DFT results

crystal  symmetry  theory  result
Co2Fe3Cr(PO4)6  R3  HSE06  magnitude of the largest Fe magnetic moment within atomic spheres 4.04 μB; magnitude of the largest Co magnetic moment within atomic spheres 3.15 μB; magnitude of the largest Cr magnetic moment within atomic spheres 1.66 μB; magnitude of the largest O magnetic moment within atomic spheres 0.13 μB
Sn2ClF3  P2_13  r²SCAN  linear pressure coefficient of E_g -0.3 meV/GPa; theoretical ∂E_g/∂(ln V) 0.01 eV; theoretical derivative of the smallest direct gap with respect to ln V 0.45 eV; bulk modulus B 20.9 GPa
Na2CuRhO4  P2/m  r²SCAN  shear modulus 70.4 GPa; modulus of elasticity in tension 179 GPa; Poisson ratio 0.27; crystal density 5.51 g/cm3; bulk modulus B 127 GPa; universal elastic anisotropy index 0.23
Zr2WPt  P4/mmm  r²SCAN  average Bader volume of Zr 13.7 Å3; average Bader volume of W 22.9 Å3; average Bader volume of Pt 24.0 Å3